Compound  Space group  Case  Method  Remark  Harmonic yttrium–oxygen stretch constant for the 2 closest oxygen atoms [eV/Å²]  Radial force constant per pair for the 3rd to 6th shortest Y–O distances [eV/Å²]
rutile GeO2  P42/mnm  Y on Ge's site, charge -1  DFT (PBEsol)  rough, as an atom is too loosely held to be harmonic  10.0  9.6